Calculated properties

With rev-vdW-DF2, we obtain for S4 Sn1 Te1 (P2/m, #10) (shear strain of +3% between the [100] and [010] directions) a strain energy of 0.697 meV atom⁻¹ and a shear stress σs of 0.314 GPa. Calculations on Ir ((110) plane strained biaxially by -3%) with MEAM (force field) yield a strain energy of 66.12 meV atom⁻¹ and an average in-plane stress (σxx + σyy)/2 (tensile > 0) of -25.40 GPa.